Simulation summary

| Formula | Space group | Case | Theory | Lowest optical phonon at the zone centre (negative if imaginary) [cm⁻¹] |
|---|---|---|---|---|
| Ir2PtNi | I-4m2 | +1.5% biaxial strain in the (001) plane | HSEsol | 145.7 |
| BaZrPb2O6 | P4mm | - | DFT-r2SCAN | -101.1 |